First-principles data

Calculations on Ag<sub>3</sub>CuCl<sub>4</sub> in R-3m, #166 with DFT (r2SCAN) (remark: doubtful) yield an orientationally averaged effective hole mass (harmonic average) of 2.025 m₀.

With rev-vdW-DF2, we obtain for ScSbSeTe<sub>2</sub> in Cm, #8 an orientationally averaged effective hole mass (harmonic average) of 0.658 m₀.

With DFT (r2SCAN), we obtain for Sr<sub>2</sub>SnZrO<sub>6</sub> in P4/mmm, #123 (remark: doubtful) an orientationally averaged effective hole mass (harmonic average) of 1.386 m₀.

Calculations on BaTeF<sub>6</sub> in Fdd2, #43 (+1% uniaxial strain along [010]) with DFT (PBEsol) (remark: doubtful) yield an orientationally averaged effective hole mass (harmonic average) of 4.661 m₀.

With DFT (PBE), we obtain for K2CuAs in Cmcm (at 3 GPa) an orientationally averaged effective hole mass (harmonic average) of 2.199 m₀.

With DFT (r2SCAN), we obtain for KScZr<sub>2</sub>O<sub>6</sub> in Amm2, #38 an orientationally averaged effective hole mass (harmonic average) of 1.808 m₀.

Calculations on ordered K<sub>0.5</sub>Na<sub>0.5</sub>BiHf<sub>2</sub>O<sub>6</sub> in Pmm2, #25 with DFT (PBEsol) yield an orientationally averaged effective hole mass (harmonic average) of 1.753 m₀.

With PW91, we obtain for rhombohedral Al4C3 in R-3m (+0.8% biaxial strain in the (0001) plane) an orientationally averaged effective hole mass (harmonic average) of 0.712 m₀, a strain energy E<sub>s</sub> of 1.886 meV atom⁻¹ and an avg. in-plane stress (+ = tension) of 3.236 GPa.

Calculations on LaScO<sub>3</sub> in R3c, #161 (on the lattice of YScO3) with DFT (PBEsol) (remark: doubtful) yield an orientationally averaged effective hole mass (harmonic average) of 1.633 m₀.

Calculations on trirutile MgTa<sub>2</sub>O<sub>6</sub> (at 4 GPa) with revPBE yield an orientationally averaged effective hole mass (harmonic average) of 1.894 m₀.

With DFT (PBEsol), we obtain for Ba2TiOF6 in Cc (-3% uniaxial strain along [010]) (remark: doubtful) an orientationally averaged effective hole mass (harmonic average) of 1.550 m₀.

Calculations on rhombohedral Ca₂O₂SSe in No. 160 with DFT (r2SCAN) yield an orientationally averaged effective hole mass (harmonic average) of 0.752 m₀.